DFT results

MACE-MPA-0 (machine-learned potential) gives ZnCd3S4 (I-42m) a ΔH_f of -0.68 eV per atom. HSE gives Nb5Mo (Cmmm) (remark: without LO-TO splitting) a highest optical phonon frequency at Γ of 245 cm^-1. GGA-PBEsol gives cesium hexafluoroiodate(V) (R-3m) an electron band mass of 2.39 m₀. r²SCAN predicts that HfTa2VC3 (R3m) (remark: doubtful) has a phonon-limited basal-plane resistivity at room temperature of 188.7 μΩ cm, a phonon contribution to the c-axis resistivity at room temperature of 128.8 μΩ cm, a dimensionless electron–phonon coupling λ_el-ph of 1.371 and an electronic mean free path ℓ at room temperature of 1.080 nm. r²SCAN gives GaSc2Au (Fm-3m) (remark: doubtful) an average Fermi velocity of 4.109 10⁵ m/s. r²SCAN gives Y4Pb7Ge (Cm) a ΔH_f of -0.51 eV per atom. r²SCAN+D3(BJ)-ATM predicts that Rb2HOCl (P21/m) (remark: doubtful) has a direction-averaged hole mass m_h (harmonic mean) of 9.089 m₀. LAK predicts that Ta2Al5Co (Cmmm) (remark: not the ground state) has a near-Fermi-level density of states (DOS, window half-width ≈ 0.4 eV) of 0.429 states/eV per atom, a spin polarization P close to the Fermi level of -32.57 % and a max. atomic spin moment m_s of 2.208 μB. HSE gives Rb2Ra2SO2 (C2/m) a D_calc of 5.013 g/cm3, a mean nearest-neighbour (NN) spacing of 2.760 Å, an a-axis length of 15.39 Å, a b lattice parameter of 4.302 Å, a c of 6.974 Å and a β angle of the conventional unit cell of 99.71 deg. r²SCAN gives Cs3K2AuSb2 (R-3m) ((0001) in-plane biaxial strain of +2.4%) (remark: without LO-TO splitting) a highest optical phonon frequency at Γ of 162 cm^-1. HSE predicts that K2BaMo2O8 (R-3m) (uniaxial [1-100] strain of +2%) has a calculated E_g (direct) of 6.124 eV. HLE16 gives trigonal silver fulminate (AgNCO) (R-3) (at 12 GPa) a one-third of the trace of the high-frequency dielectric tensor of 3.431, a directionally averaged long-wavelength refractive index of 1.852 and a signed birefringence (n_ε − n_ω) of 0.492. SCAN+rVV10 gives TiTaCr4 (F-43m) ((110) in-plane biaxial strain of +2%) a near-Fermi-level density of states (DOS, window half-width ≈ 0.2 eV) of 0.590 states/eV per atom, a strain energy E_s of 11.23 meV/atom and a half-trace of the in-plane stress tensor (compression negative) of 6.546 GPa. SevenNet-l3i5 (machine-learned potential) predicts that La10CuAu (I4/mmm) (remark: doubtful: it relaxed to a cell whose proportions differ from the given one's by over 8%) has a mean atomic volume of 33.6 Å³/atom. GGA-PBEsol gives BeCd4SSe4 (Imm2) an aggregate shear-wave velocity V_S of 1.864 km s⁻¹ and a Debye temperature Θ_D from the average sound velocity of 213.9 K. GGA-PBEsol predicts that Zr2VIn (P4/mmm) has a ΔH_f of -0.11 eV per atom. GW (G0W0@r²SCAN) predicts that strontium metatantalate (P4/mmm) has a calculated E_g (direct) of 4.286 eV. In the lab, SrTa2O6 (orthorhombic, Pnma) shows a band gap of 4.4 eV. r²SCAN predicts that HfPdGe2 (P4/mmm) has a ΔH_f of -0.42 eV per atom. PET-MAD-S 1.6 (machine-learned potential) gives ZrRuAl2 (F-43m) a softest optical mode frequency at q = 0 (negative if unstable) of 137.9 cm^-1. HSE12s gives AlGaTe3 (Cc) (+1% biaxial strain in the (100) plane) a calculated bandgap energy of 1.20 eV. GGA-PBEsol gives Nb2Ru (Fmmm) (remark: doubtful: it relaxed to a cell whose proportions differ from the given one's by over 8%) a near-Fermi-level density of states (DOS, window half-width ≈ 0.4 eV) of 0.898 states/eV per atom. HSE predicts that Ti6Ni4InGa (I4/mmm) has a calculated bandgap energy of 0.00 eV. GGA-PBEsol gives Cd3HgZn3Se7 (R3m) a second-order elastic constant C44 of 16.38 GPa, a Poisson's ratio (Hill) of 0.347, a polycrystalline longitudinal sound velocity of 3.690 km s⁻¹, an aggregate shear-wave velocity V_S of 1.784 km s⁻¹ and a Debye temperature Θ_D from the average sound velocity of 202.3 K. r²SCAN predicts that AuCNS (R3m) has a ΔH_f of 0.44 eV per atom.